Calculated properties

We ran PBE0-D3(BJ)//ωB97X-D3(BJ) on the gas-phase dissociative ionization e⁻ + SiCl3(dmae) → SiCl3 + dmae⁺ (rearranged) + 2 e⁻ (dmae: 2-dimethylaminoethoxo) (remark: not checked against measurements) and found that its thermochemical threshold energy at 0 K is 9.75 eV.

We ran CCSD(T)//ωB97X-D3(BJ) on the gas-phase dissociative ionization e⁻ + InMe3(CO) → InMe3⁺ + CO + 2 e⁻ (remark: not checked against measurements) and found that its thermochemical threshold energy at 0 K is 8.27 eV.

When dissociative electron capture by gaseous GeOCl to give GeCl + O⁻ is calculated with ωB97M-V//ωB97X-D3(BJ) (remark: not checked against measurements), the thermochemical threshold energy at 0 K is 2.47 eV.

When the gas-phase dissociative ionization e⁻ + SnBr3I → SnBr3 + I⁺ + 2 e⁻ is calculated with PBE0-D3(BJ)//ωB97X-D3(BJ) (remark: not checked against measurements), the thermochemical threshold energy at 0 K is 12.69 eV.

We ran B2GP-PLYP-D3(BJ)//ωB97X-D3(BJ) on the gas-phase dissociative electron attachment e⁻ + RuMe(CO) → Ru(CO) + CH3⁻ (remark: not checked against measurements) and found that its thermochemical threshold energy at 0 K is 2.37 eV.

We ran B2GP-PLYP-D3(BJ)//ωB97X-D3(BJ) on the gas-phase dissociative electron attachment e⁻ + InMe2(OMe) → InMe2⁻ + OCH3 (remark: not checked against measurements) and found that its thermochemical threshold energy at 0 K is 2.16 eV.

When the gas-phase dissociative electron attachment e⁻ + ZnCl(OPh) → ZnCl + OPh⁻ is calculated with r²SCAN-D4//ωB97X-D3(BJ) (remark: not checked against measurements), the thermochemical threshold energy at 0 K is 0.59 eV.

When the gas-phase dissociative electron attachment e⁻ + W(NtBu)2(NMe2) → W(NtBu)(NMe2) + NtBu⁻ is calculated with PBE0-D3(BJ)//ωB97X-D3(BJ) (remark: not checked against measurements; a ground state's spin is unsure), the thermochemical threshold energy at 0 K is 5.45 eV.

When the gas-phase ion-pair formation e⁻ + WF5(OtBu) → WF4(OtBu)⁺ (as loosely held pieces) + F⁻ + e⁻ is calculated with r²SCAN-D4//ωB97X-D3(BJ) (remark: not checked against measurements), the thermochemical threshold energy at 0 K is 8.81 eV.

We ran CCSD(T)//ωB97X-D3(BJ) on O⁻ formation from gaseous POBr₃ by electron-induced ion-pair dissociation, leaving PBr₃⁺ (remark: not checked against measurements) and found that its thermochemical threshold energy at 0 K is 13.05 eV.

We ran B2GP-PLYP-D3(BJ)//ωB97X-D3(BJ) on the gas-phase dissociative ionization e⁻ + Ni(MeCp) → Ni + MeCp⁺ + 2 e⁻ (remark: not checked against measurements; a ground state's spin is unsure) and found that its thermochemical threshold energy at 0 K is 10.63 eV.

When the gas-phase dissociative electron attachment e⁻ + In(OMe)3 → In(OMe)2⁻ + OCH3 is calculated with CCSD(T)//ωB97X-D3(BJ) (remark: not checked against measurements), the thermochemical threshold energy at 0 K is 0.34 eV.

We ran r²SCAN-D4//ωB97X-D3(BJ) on the gas-phase dissociative ionization e⁻ + NiF(dmamp) → NiF⁺ + dmamp + 2 e⁻ (dmamp: 1-dimethylamino-2-methyl-2-propoxo) (remark: not checked against measurements) and found that its thermochemical threshold energy at 0 K is 13.83 eV.

When the gas-phase dissociative electron attachment e⁻ + OPh → Ph⁻ + O (parent molecule: phenoxyl radical) is calculated with CCSD(T)//ωB97X-D3(BJ) (remark: not checked against measurements), the thermochemical threshold energy at 0 K is 4.22 eV.

When Cl⁻ formation from gaseous NCl₃ by electron-induced ion-pair dissociation, leaving NCl₂⁺ is calculated with r²SCAN-D4//ωB97X-D3(BJ) (remark: not checked against measurements), the thermochemical threshold energy at 0 K is 7.78 eV.

We ran r²SCAN-D4//ωB97X-D3(BJ) on the gas-phase dissociative electron attachment e⁻ + Mo(NtBu)Me2 → MoMe2 + NtBu⁻ (remark: not checked against measurements) and found that its thermochemical threshold energy at 0 K is 4.05 eV.

When the gas-phase dissociative electron attachment e⁻ + CuCl(vtms) → Cu(vtms)⁻ (as loosely held pieces) + Cl (vtms: vinyltrimethylsilane) is calculated with ωB97M-V//ωB97X-D3(BJ) (remark: not checked against measurements), the thermochemical threshold energy at 0 K is 4.19 eV.

We ran CCSD(T)//ωB97X-D3(BJ) on the gas-phase ion-pair formation e⁻ + CHI → CI⁺ + H⁻ + e⁻ (remark: not checked against measurements; a ground state's spin is unsure; spin-contaminated) and found that its thermochemical threshold energy at 0 K is 11.07 eV.

We ran PBE0-D3(BJ)//ωB97X-D3(BJ) on the gas-phase ion-pair formation e⁻ + ZnH(NiPr2) → Zn(NiPr2)⁺ + H⁻ + e⁻ (remark: not checked against measurements; a ground state's spin is unsure) and found that its thermochemical threshold energy at 0 K is 9.60 eV.

When the gas-phase ion-pair formation e⁻ + GaMe(NMe2) → GaMe⁺ + NMe2⁻ + e⁻ is calculated with ωB97M-V//ωB97X-D3(BJ) (remark: not checked against measurements), the thermochemical threshold energy at 0 K is 8.81 eV.

We ran B2GP-PLYP-D3(BJ)//ωB97X-D3(BJ) on dissociative electron attachment to gas-phase GeCl₂(OH) yielding GeCl(OH)⁻ + Cl (remark: not checked against measurements) and found that its thermochemical threshold energy at 0 K is 1.05 eV.

We ran B2GP-PLYP-D3(BJ)//ωB97X-D3(BJ) on the gas-phase dissociative electron attachment e⁻ + IrMe(CO) → IrMe⁻ + CO (remark: not checked against measurements; spin-contaminated) and found that its thermochemical threshold energy at 0 K is 1.46 eV.

When the gas-phase ion-pair formation e⁻ + SiMe(OMe) → Si(OMe)⁺ + CH3⁻ + e⁻ is calculated with B2GP-PLYP-D3(BJ)//ωB97X-D3(BJ) (remark: not checked against measurements), the thermochemical threshold energy at 0 K is 9.26 eV.

We ran ωB97M-V//ωB97X-D3(BJ) on the gas-phase dissociative electron attachment e⁻ + ZnEt2(OMe2) → ZnEt(OMe2)⁻ (as loosely held pieces) + C2H5 (remark: not checked against measurements) and found that its thermochemical threshold energy at 0 K is 2.14 eV.

We ran B2GP-PLYP-D3(BJ)//ωB97X-D3(BJ) on the capture of a free electron by vapor-phase Hf(SiCl₃)Cl₃ with dissociation to HfCl₃⁻ + SiCl₃ (remark: not checked against measurements) and found that its thermochemical threshold energy at 0 K is 1.55 eV.

We ran r²SCAN-D4//ωB97X-D3(BJ) on the gas-phase dissociative ionization e⁻ + MoCp(NH2) → MoCp⁺ + NH2 + 2 e⁻ (remark: not checked against measurements) and found that its thermochemical threshold energy at 0 K is 10.02 eV.

We ran r²SCAN-D4//ωB97X-D3(BJ) on the gas-phase dissociative electron attachment e⁻ + C3F3 → CF2⁻ + C2F (parent molecule: trifluoropropargyl radical) (remark: not checked against measurements) and found that its thermochemical threshold energy at 0 K is 4.00 eV.

We ran r²SCAN-D4//ωB97X-D3(BJ) on the gas-phase dissociative electron attachment e⁻ + TaO2Cl → TaO2 + Cl⁻ (remark: not checked against measurements) and found that its thermochemical threshold energy at 0 K is 1.01 eV.

We ran ωB97M-V//ωB97X-D3(BJ) on the gas-phase electron-impact dissociative ionization Mo(CO)₂(PH₃) + e⁻ → CO⁺ + Mo(CO)(PH₃) + 2e⁻ (remark: not checked against measurements; a ground state's spin is unsure) and found that its thermochemical threshold energy at 0 K is 16.55 eV.

When the gas-phase dissociative electron attachment e⁻ + SiCl(OMe)3 → Si(OMe)3⁻ + Cl is calculated with r²SCAN-D4//ωB97X-D3(BJ) (remark: not checked against measurements), the thermochemical threshold energy at 0 K is 3.81 eV.

When the gas-phase EI fragmentation FNO₂ + e⁻ → [FNO]⁺ (ion–neutral complex) + O + 2e⁻ is calculated with CCSD(T)//ωB97X-D3(BJ) (remark: not checked against measurements; a large triples correction), the thermochemical threshold energy at 0 K is 14.42 eV.

When the gas-phase dissociative electron attachment e⁻ + BCpCl2 → BCpCl + Cl⁻ is calculated with PBE0-D3(BJ)//ωB97X-D3(BJ) (remark: not checked against measurements), the thermochemical threshold energy at 0 K is 1.26 eV.